r2SCAN+D3(BJ)-ATM predicts that K3NaMoWO8 (P3m1) has an atomic volume of 16.7 A^3/atom.

OFR2 gives IrPtCuAl (Pmmm) an atomic volume of 13.3 A^3/atom.

PET-OMat-S (machine-learned potential) predicts that Mg4ZnS3Se2 (R3m) (-1% equibiaxial strain in (0001)) has an atomic volume of 23.7 A^3/atom.

PBEsol gives LiAlS2O8 (C2/m) an atomic volume of 11.1 A^3/atom.